## Li2Ag2Au2InAl (P-4m2, no. 115)
DFT-r2SCAN results
silver 4d occupation number per atom: 9.8
occupied Ag 4d band center relative to the Fermi level: -5.31 eV
gold 5d occupation number per atom: 9.7
occupied Au 5d band center relative to the Fermi level: -5.02 eV
indium 5s occupation number per atom: 1.4
occupied In 5s band center relative to the Fermi level: -5.98 eV

## Rb2TiCl2F4 (C2/m, no. 12)
DFT-r2SCAN results
fluorine 2p occupation number per atom: 5.6
mean energy of the filled fluorine 2p states measured from the valence band edge: -2.58 eV

## Zr4Fe4Ge7 (I4/mmm, no. 139)
DFT-r2SCAN results
germanium 4p occupation number per atom: 3.0
occupied Ge 4p band center relative to the Fermi level: -3.60 eV

## TiMnFeGa (F-43m)
DFT-r2SCAN results
gallium 4s occupation number per atom: 1.2
occupied Ga 4s band center relative to the Fermi level: -7.44 eV
gallium 4p occupation number per atom: 2.9
occupied Ga 4p band center relative to the Fermi level: -3.22 eV